[r2SCAN+rVV10] MgZn4S5 (Imm2): magnetization M = 0.00 Bohr magnetons per atom
[DFT (r2SCAN)] Li4TaNb3O12 (R3, no. 146): magnetization M = 0.00 Bohr magnetons per atom
[DFT (r2SCAN)] Cs2ZnTiO4 (I-4, no. 82): magnetization M = 0.00 Bohr magnetons per atom
[r2SCAN+rVV10] Mg6Nb2Zn (P4/nmm, no. 129): magnetization M = 0.00 Bohr magnetons per atom